| Compound | Space group | System | Theory | Remark | Result |
|---|---|---|---|---|---|
| A15 V3Pd | - | - | DFT (PBEsol) | - | average DOS within approximately ±0.4 eV of the Fermi level 1.338 states/eV per atom |
| Hf2WTiO8 | Pm | - | HSE06 hybrid DFT | - | average DOS within approximately ±0.4 eV of the Fermi level 0.080 states/eV per atom; spin polarisation in the vicinity of the Fermi level 99.97 %; maximum local spin moment 0.721 μB |
| HfZrCGe | P-6m2 | - | HSE06 hybrid DFT | - | average DOS within approximately ±0.4 eV of the Fermi level 0.308 states/eV per atom |
| B2 TiRu | Pm-3m | - | BEEF-vdW | - | average DOS within approximately ±0.4 eV of the Fermi level 0.317 states/eV per atom |
| cubic perovskite BaMoO3 | Pm-3m | Cr substituting for Mo, 1 in 8 | DFT-LDA | - | average DOS within approximately ±0.4 eV of the Fermi level 0.389 states/eV per atom; spin polarisation in the vicinity of the Fermi level 6.43 %; maximum local spin moment 2.426 μB |
| β-niobium subcarbide | - | - | HSE06 hybrid DFT | - | average DOS within approximately ±0.4 eV of the Fermi level 0.305 states/eV per atom |
| FeCo4Al3 | P4/mmm | neutral Fe vacancy defect (VFe), 32-atom host supercell | DFT-LDA | - | average DOS within approximately ±0.4 eV of the Fermi level 0.629 states/eV per atom; spin polarisation in the vicinity of the Fermi level -4.90 %; total magnetic moment per cell 14.02 μB; maximum local spin moment 2.692 μB |
| Rh2NiAl3 | P2/m | - | r2SCAN meta-GGA | doubtful: the cells may differ in a second way, such as a distortion that only some of them made, so their differences needn't come from the stated change | average DOS within approximately ±0.4 eV of the Fermi level 0.357 states/eV per atom |
| Pt3Al | I4/mcm | Ni substituting for Al, 12.5% Ni | OFR2 | - | average DOS within approximately ±0.4 eV of the Fermi level 0.800 states/eV per atom |
| Ti2MnRh2CoAl2 | P-4m2 | substitutional Fe impurity at the Co site (FeCo), 1 out of 4 | TASK | doubtful: the average over energy may be far from the value at the Fermi level itself, and can even change the other way | average DOS within approximately ±0.4 eV of the Fermi level 0.609 states/eV per atom |
| PdNiGe | P4/nmm | - | HSE06 hybrid DFT | - | average DOS within approximately ±0.4 eV of the Fermi level 0.142 states/eV per atom |
| ScHfSb | P4/nmm | - | vdW-DF2 | - | average DOS within approximately ±0.4 eV of the Fermi level 0.883 states/eV per atom |